C interstitial near the amorphous Al₂O₃/amorphous InGaZn₄O₇ interface, 2.0 Å into the amorphous Al2O3 from interface 2, bonded to 1 Al + 2 O at charge +2, bonded to 2 Al + 1 O at charge 0, Fermi level at the VBM of amorphous InGaZn4O7, against graphite
functional: HISS
remark: one site in one model; not converged with the cell's size; not checked against measurements
formation energy (charge +1): 2.33 eV

Ga on Si's site near the interface of amorphous SiO2 on amorphous InGaZnO4 (model 2), 5.7 Å into the amorphous SiO2 from interface 1, at a site bonded to 4 O, Fermi level at the VBM of amorphous InGaZnO4, against α-Ga and Si
functional: HSE06
remark: one site in one model; a hybrid's energy for a metal is a doubtful reference; not checked against measurements
formation energy (charge 0): 5.91 eV
formation energy (charge -1): 6.22 eV

AlH₂ on η2-CuAl(001) with mixed Al/Cu termination (cell axes ordered b < c < a)
functional: RPBE//rev-vdW-DF2
remark: the same calculation in rev-vdW-DF2 missed its lab check
formation energy (against Al(s) and H2(g)): -0.18 eV

CH₃C(O)₂CHC(CH)O_ads on rhodium (100)
functional: RPBE//rev-vdW-DF2
remark: the same calculation in rev-vdW-DF2 missed its lab check
formation energy (against CH4(g), H2O(g) and H2(g)): 8.18 eV

atom of nickel bound to the silicon-terminated (111) face of NiSi₂ already covered with 5.2 CH₃ units per square nanometer, surface cell area 1.15 nm²
functional: optB88-vdW//rev-vdW-DF2
remark: the same calculation in rev-vdW-DF2 missed its lab check on clean surfaces
formation energy (against Ni(s)): -0.37 eV
change in adsorption energy from the clean surface (positive if weaker): -0.14 eV

O-site Cl dopant in a-InGaZnO₄, O site with Ga–O = 1.83 Å and Zn–O = 1.93, 1.96 Å before defect formation, E_F = E_CBM, chemical potentials from ½Cl₂ and ½O₂
functional: DD-PBE0
remark: a learned potential made the glass; not checked against measurements; one site in one model; includes a lasting rearrangement of the glass
formation energy (charge +1): 0.57 eV

CH2OH adsorbed on Ru(10-15) precovered with 1.2 dmpd per nm², 1.69 nm² cell, dmpd: 2,4-dimethylpentadienyl
functional: RPBE//rev-vdW-DF2
remark: the same calculation in rev-vdW-DF2 missed its lab check on clean surfaces
formation energy (against CH4(g), H2O(g) and H2(g)): 1.28 eV

CH₃CH₂CH on θ-CuAl₂(101), Al/Cu termination
functional: rev-vdW-DF2
remark: this method missed its lab check
formation energy (against CH4(g) and H2(g)): 2.29 eV

H at an interstitial site near the interface between the WSe₂ monolayer and its amorphous Al₂O₃ overlayer, 0.4 Å into the monolayer WSe2 from interface 2, bonded to 1 O at charge +1, bonded to 1 Al at charge -1, Fermi level at the VBM of monolayer WSe2, against H2 molecules
functional: HSE06+D3(BJ)
remark: one site in one model; includes a wider rearrangement of the stack; not converged with the cell's size; its depth differs with its charge; not checked against measurements
formation energy (charge +1): -0.75 eV

CpHf(N(CH₃)₂)3 on Hf/N-terminated HfN(100)
functional: rev-vdW-DF2
remark: this method missed its lab check; some starts fell apart, so it may be short-lived
formation energy (against Hf(N(CH3)2)3Cp(g)): -2.34 eV
formation energy (against Hf(s), CH4(g), NH3(g) and H2(g)): 6.75 eV

H adatom on Si-terminated PtSi(011) (b < a < c setting) with 3.8 CH₃ nm⁻² preadsorbed, surface cell area 1.58 nm²
functional: RPBE//rev-vdW-DF2
remark: the same calculation in rev-vdW-DF2 missed its lab check on clean surfaces
formation energy (against H2(g)): -0.58 eV
change in adsorption energy from the clean surface (positive if weaker): 0.01 eV

interstitial O near the interface of amorphous HfO2 on amorphous InGaZnO4, 6.9 Å into the amorphous InGaZnO4 from interface 2, bonded to 1 In + 1 O + 1 Zn at charge 0, bonded to 1 Ga + 3 Zn at charge -2, Fermi level at the VBM of amorphous InGaZnO4, against O2 molecules
functional: HSE06
remark: one site in one model; includes a wider rearrangement of the stack; not checked against measurements
formation energy (charge -1): 3.37 eV

Zr(CH3C(CH2)CH3)Cp2Cl adsorbed on Al-terminated D023-ZrAl3(110)
functional: r²SCAN+rVV10//rev-vdW-DF2
remark: the same calculation in rev-vdW-DF2 missed its lab check
formation energy (against Zr(s), CH4(g), HCl(g) and H2(g)): 11.36 eV

CCHCCH(O)CH₂CH₂CC_ads on iridium (100)
functional: optB88-vdW//rev-vdW-DF2
remark: the same calculation in rev-vdW-DF2 missed its lab check
formation energy (against CH4(g), H2O(g) and H2(g)): 7.19 eV

F_O defect in a-In-Ga-Zn-O with a cation ratio of In:Ga:Zn = 3:1:1, former O site (4 × In, originally 2.10, 2.18, 2.23, 2.40 Å), E_F at CB edge, vs. 1/2 F₂ and 1/2 O₂
functional: r²SCAN
remark: a learned potential made the glass; not checked against measurements; one site in one model; includes a lasting rearrangement of the glass
formation energy (charge +1): -1.42 eV

single absorbed water molecule (intact H₂O or 2 OH) in bulk amorphous Ga-Zn oxide, Ga:Zn = 2:1, at a site beside a void where it rests at charge 0 as a whole molecule, with O bonded to Zn at 2.05 Å, Fermi level at the conduction band minimum, against water vapour
functional: HSE06
remark: a learned potential made the glass; not checked against measurements, and a related check on crystals missed; without dispersion; one site in one model
formation energy (charge 0): -0.62 eV

O interstitial near the amorphous Al₂O₃/amorphous InGa₃Zn₂O₈ interface, 1.9 Å into the amorphous InGa3Zn2O8 from interface 1, bonded to 2 Ga + 1 Zn at charge +1, bonded to 1 Ga + 1 In + 1 Zn at charge -2, Fermi level at the VBM of amorphous InGa3Zn2O8, against O2 molecules
functional: r²SCAN
remark: one site in one model; its depth differs with its charge; not checked against measurements
formation energy (charge -1): 2.13 eV

carbon substituted for silicon near the interface of SiO₂ with the (112̄0) face of 4H-SiC, 0.6 Å into the amorphous SiO2 from interface 2, at a site bonded to 1 C + 3 O, Fermi level at the VBM of 4H-SiC, against graphite and Si
functional: HSE06
remark: one site in one model; involves a charge that breaks a bond of the interface's own; not checked against measurements
formation energy (charge -1): 7.92 eV

OH on δ-Ni₂Si(100) in the b < a < c setting, Ni-terminated, precovered with Si (15.3 nm⁻²), surface cell area 1.05 nm²
functional: r²SCAN+rVV10//rev-vdW-DF2
remark: the same calculation in rev-vdW-DF2 missed its lab check on clean surfaces
formation energy (against H2O(g) and H2(g)): -1.15 eV
change in adsorption energy from the clean surface (positive if weaker): -0.36 eV

SiH₂CH₃ adsorbed on Cl-precovered (9.9 nm⁻²) Si-terminated CoSi₂(111), surface cell area 1.12 nm²
functional: RPBE//rev-vdW-DF2
remark: the same calculation in rev-vdW-DF2 missed its lab check on clean surfaces; the surface itself rearranges; the layer rearranges into a higher form than its reference, and a lower one may exist; an adsorbed state may be short-lived; the layer has a lower arrangement that the search missed; may include a further rebuilding of the surface
formation energy (against CH4(g), SiH4(g) and H2(g)): 1.98 eV
change in adsorption energy from the clean surface (positive if weaker): 1.97 eV

interstitial Si near the interface of Si4O5N2 on Si(001), 4.4 Å into the amorphous Si4O5N2 from interface 1, bonded to 1 N + 1 O at charge +2, bonded to 1 H + 1 N + 1 O + 1 Si at charge 0, Fermi level at the VBM of Si, against Si
functional: HISS
remark: one site in one model; the defect moves or rebonds away from this site; not checked against measurements
formation energy (charge 0): 1.32 eV

Si on Hf's site near the interface of HfO2 on Si(001), 3.1 Å into the amorphous HfO2 from interface 1, the upper (001) face of Si against HfO2, at a site bonded to 6 O, Fermi level at the VBM of Si, against Si and hcp Hf
functional: HISS
remark: one site in one model; a hybrid's energy for a metal is a doubtful reference; not checked against measurements
formation energy (charge 0): 2.84 eV

CH₃O* on F-precovered Mo(321), 10.8 F nm⁻², surface cell area 1.11 nm²
functional: optB88-vdW//rev-vdW-DF2
remark: the same calculation in rev-vdW-DF2 missed its lab check on clean surfaces
formation energy (against CH4(g), H2O(g) and H2(g)): -0.17 eV
change in adsorption energy from the clean surface (positive if weaker): 0.75 eV

SiHI2 adsorbed on Ni/Si-terminated NiSi(111) precovered with 0.6 iPr-dad per nm², 1.54 nm² cell, iPr-dad: 1,4-diisopropyl-1,4-diazabutadiene
functional: RPBE//rev-vdW-DF2
remark: the same calculation in rev-vdW-DF2 missed its lab check on clean surfaces
formation energy (against HI(g), SiH4(g) and H2(g)): -1.72 eV

SiH₂CH₃ adsorbed on C-precovered (11.1 nm⁻²) Si-terminated Mo₃Si(110), surface cell area 1.35 nm²
functional: RPBE//rev-vdW-DF2
remark: the same calculation in rev-vdW-DF2 missed its lab check on clean surfaces; the surface itself rearranges; the layer rearranges into a lower form than its reference; may include a further rebuilding of the surface
formation energy (against CH4(g), SiH4(g) and H2(g)): 0.09 eV
change in adsorption energy from the clean surface (positive if weaker): 0.50 eV

Ir(CH₂CHCH₂)(CH₂CCH₂) on the Si-terminated IrSi(011) surface (axes b < a < c) with a precoverage of 15.3 Si per nm², surface cell area 1.57 nm²
functional: optB88-vdW//rev-vdW-DF2
remark: the same calculation in rev-vdW-DF2 missed its lab check on clean surfaces; the surface itself rearranges; the layer is metastable
formation energy (against Ir(s), CH4(g) and H2(g)): 4.12 eV

V_O near the a-HfO₂/a-Al₂O₃ interface, in a-HfO₂ 5.5 Å from interface 1, at a site bound to 3 Hf, Fermi energy at the a-HfO₂ valence-band edge, against the isolated O₂ molecule
functional: r²SCAN
remark: one site in one model; not converged with the cell's size; a lower structure may be missing; not checked against measurements
formation energy (charge +2): -0.55 eV

near-interface O_i at the GaN(0001)/Al₂O₃ interface, 3.8 Å into the amorphous Al2O3 from interface 1, the Ga face, (0001), of GaN against Al2O3, bonded to 2 Al + 1 Ga at charge 0, bonded to 2 Al + 1 Ga at charge -2, Fermi level at the VBM of GaN, against O2 molecules
functional: HSE06
remark: one site in one model; the defect moves or rebonds away from this site; not checked against measurements
formation energy (charge 0): 0.64 eV
formation energy (charge -1): 1.96 eV

interstitial H near the interface of SiO2 on GaN(1-100), 5.3 Å into the GaN from interface 1, bonded to 1 N at charge +1, bonded to 3 Ga at charge -1, Fermi level at the VBM of GaN, against H2 molecules
functional: HISS
remark: one site in one model; its depth differs with its charge; not checked against measurements
formation energy (charge +1): -1.05 eV

CNH2 adsorbed on Mo/Si-terminated tetragonal MoSi2(110)
functional: r²SCAN+rVV10//rev-vdW-DF2
remark: the same calculation in rev-vdW-DF2 missed its lab check
formation energy (against CH4(g), NH3(g) and H2(g)): 0.85 eV

Al/Ru-terminated RuAl(110) with adsorbed CH₂CCHC(CH₂)O
functional: RPBE//rev-vdW-DF2
remark: the same calculation in rev-vdW-DF2 missed its lab check
formation energy (against CH4(g), H2O(g) and H2(g)): 6.71 eV

SiICH3 adsorbed on Si-terminated ZrSi2(021) (axes c < a < b)
functional: r²SCAN+rVV10//rev-vdW-DF2
remark: the same calculation in rev-vdW-DF2 missed its lab check
formation energy (against CH4(g), SiH4(g), HI(g) and H2(g)): -1.65 eV